pre-reaction complex of the gas-phase oxidative addition Rh(CH2CHCH2)(CO) + N2H4 → Rh(CH2CHCH2)(NH2)2(CO), 2S+1 = 1 by ωB97X-D3(BJ) → N-N distance (bond that the reaction breaks) 1.43 Å, N-N Mayer bond order (bond that the reaction breaks) 1.07, Rh-N distance (shorter bond that the reaction forms) 2.16 Å, Rh-N Mayer bond order (shorter bond that the reaction forms) 0.36, Rh-N distance (longer bond that the reaction forms) 3.05 Å, Rh-N Mayer bond order (longer bond that the reaction forms) 0.00
Co in Fm-3m, N-N pair (interstitial N), 108-site supercell by r2SCAN → N-N distance (in the most stable configuration found) 3.66 Å